Within r²SCAN, SmTa₂₆C₂₇ in P3̄m1, no. 164 is found to have a shear modulus G of 222 GPa and an elastic modulus (E) of 544 GPa.
Li7YZr2N6 in P-31m was studied in r²SCAN, where its shear modulus G equals 116 GPa and its elastic modulus (E) equals 268 GPa.
ScTi2Ru3 in Cmmm was studied in r²SCAN, where its bulk elastic modulus equals 202 GPa.
Pb₂BeSi₂O₇ in P4₂/mnm, no. 136 was studied in r2SCAN, of the electrons alone, at long wavelengths, where its Δn equals 0.073 and its optical index n equals 1.970.
Cd2SbBr2 in P21 was studied in HSE06, where its calculated band gap equals 1.74 eV.
Y₃SiTe₆ in C2/m, no. 12 was studied in r2SCAN+D4, where its mass per unit volume equals 4.99 g/cm3 and its decomposition energy ΔEd (compound minus competing phases) equals 133 meV atom⁻¹.
The (210) surface of CaMgCd2S4 in Pc was studied in r²SCAN, where its surface energy σ equals 0.50 J/m².
Ni₆RhZn₃Ga₂ in P1, no. 1 was studied in r²SCAN, where its enthalpy of formation equals -0.31 eV per atom.
When LiReO4 (phase not stated) is measured, the density is 4.61 g/cm³. LiReO₄ in P1̄, no. 2 was studied in r²SCAN, where its mass per unit volume equals 5.27 g/cm3, its decomposition energy ΔEd (compound minus competing phases) equals 10 meV atom⁻¹ and its E_coh equals 5.40 eV per atom.
Within r²SCAN, Lu₃Co₃₄Ga₃₃ in P4/m, no. 83 is found to have a mass per unit volume of 9.39 g/cm3, a decomposition energy ΔEd (compound minus competing phases) of 79 meV atom⁻¹, an E_coh of 3.99 eV per atom and a density of states at the Fermi level of 0.32 per eV per atom.
Within r²SCAN, MgIn3SiAs4P in C222 is found to have a mass per unit volume of 4.70 g/cm3, a decomposition energy ΔEd (compound minus competing phases) of 30 meV atom⁻¹ and an E_coh of 3.24 eV per atom.
WMoO6 in P-1 was studied in r²SCAN, where its calculated direct band gap equals 2.03 eV.
Within r2SCAN+rVV10, HfGa₂₃Al₈Sb₃₂ in Imm2, no. 44 is found to have an atomic volume of 28.9 A^3/atom.
Within r²SCAN, Ni₁₇CuSn₄Te₂Se₂ in P4mm, no. 99 (remark: the magnetic order is undecided) is found to have a total magnetic moment per atom of 0.02 μ_B/atom.
Within r²SCAN, interstitial Ag in LaLu3Cr6O24 in P-1 is found to have an Ag binding energy (one added atom) of -0.54 eV, a ΔV on adding one Ag atom of -41.5 Å^3 and a ΔM_tot of the cell on adding one Ag atom of 1 μ_B.
SrCa₁₅SmCu₃₁O₆₄ in P1, no. 1 was studied in r2SCAN+U (remark: 4f moments left out), where its total magnetic moment per atom equals 0.00 μ_B/atom.
Within r2SCAN+U, the (001) surface of CaMg30CrO32 in P4/mmm is found to have an energy change upon H₂O adsorption on a metal or metalloid ion of -0.66 eV, an energy change upon NH₃ adsorption on a metal or metalloid ion of -0.61 eV and an E_ads(H₂O) − E_ads(NH₃) on a metal or metalloid ion of -0.06 eV.
Hf3NbC4 in P63/mmc was studied in r²SCAN, where its total magnetic moment per atom equals 0.00 μ_B/atom.
Na₃Sc₈Zr₃S₁₆ in R3m, no. 160 (metal: Na) was studied in r²SCAN, where its reductive stability limit versus sodium metal equals 1.35 V, its Na capacity of the first reduction step equals 33 mAh/g, its oxidative decomposition voltage relative to sodium metal equals 1.63 V and its first-step Na extraction capacity equals 33 mAh/g.
Hg5Cd5Te2S8 in P21 was studied in r2SCAN+rVV10, where its decomposition energy ΔEd (compound minus competing phases) equals 33 meV atom⁻¹ and its E_coh equals 2.46 eV per atom.
Within r²SCAN, Mg3Ga2Se6 in C2 is found to have a mass per unit volume of 3.98 g/cm3, a decomposition energy ΔEd (compound minus competing phases) of 29 meV atom⁻¹ and an E_coh of 3.47 eV per atom.
Within r²SCAN, the (01-12) surface of NiAlSi in R-3m (no spin) is found to have a surface energy σ of 1.64 J/m².
Within r²SCAN, CoNi₂Cu₄ in I4/mmm, no. 139 is found to have a mass per unit volume of 9.24 g/cm3, a decomposition energy ΔEd (compound minus competing phases) of 21 meV atom⁻¹, an E_coh of 4.22 eV per atom and a density of states at the Fermi level of 0.51 per eV per atom.
Within r2SCAN+rVV10, the BaZnS₂ (2 2 1̄) surface in C2/c, no. 15 is found to have a surface energy σ of 0.49 J/m².
the Lu₂₇In₇ZrN₃₅ (101̄1) surface in P3, no. 143 was studied in r²SCAN, where its surface energy σ equals 1.76 J/m².
NaY₃Si₄ in Pmmn, no. 59 was studied in r²SCAN, where its enthalpy of formation equals -0.68 eV per atom.
orthorhombic perovskite CaMnO₃ was studied in r2SCAN+U, where its mass per unit volume equals 4.61 g/cm3 and its decomposition energy ΔEd (compound minus competing phases) equals 12 meV atom⁻¹.
Within r2SCAN+rVV10, Li3Mg3SbAs2 in Imm2 is found to have an enthalpy of formation of -0.80 eV per atom.
The (130) surface of PaNi in Cmcm (no spin) was studied in r²SCAN, where its surface energy σ equals 1.85 J/m².
TlCu₁₈In₉Ga₈O₃₆ in P3̄m1, no. 164 was studied in r²SCAN, where its bulk elastic modulus equals 149 GPa.
Within r²SCAN, BaCuSi in C2/m is found to have a total magnetic moment per atom of 0.00 μ_B/atom.
Sc₂Pt₈Si₃Bi₂ in Cmce, no. 64 was studied in r²SCAN, where its atomic volume equals 18.1 A^3/atom.